GeTiW (space group P-62m), +1% biaxial strain in the (11-20) plane by PBEsol → V/N 15.6 Å³/atom
AuO4SbZn2 (space group P2/m) by RPBE → formation energy per atom -0.66 eV/atom
AgMnO4P (space group P-1) by PBE+U → maximum atom-resolved spin moment 4.640 μ_B
Ba4O16V7 (space group I-43m) by r²SCAN → maximum atom-resolved spin moment 1.720 μ_B